compound & case & method & remark & log10(P in mol/m/s/Pa) for the given cell, dilute-gas regime, 25 °C & log10(P in mol/m/s/Pa) for the given cell, dilute-gas regime, 200 °C & log10(P in mol/m/s/Pa) for the given cell, dilute-gas regime, 400 °C & log10(P in mol/m/s/Pa) for the given cell, dilute-gas regime, 900 °C \\
\hline
reduced-density amorphous SiO$_2$ & one Ne atom, at the bottleneck of one simulation cell, centered 3.08 Å from the nearest atom of the unperturbed glass, shortest guest–host contact Ne···O 3.08 Å & transition-state theory on r²SCAN+rVV10 & not checked against measurements; the glass is a bond-switching model; may be far too high, as there is hardly a barrier; the barrier is only a lower bound for its path; a lower path may be missing; the top is approximate, as no saddle converged; uncertain by an order of magnitude or more; a real film may be far more permeable & -11.4 & -11.8 & -12.0 & -12.1 \\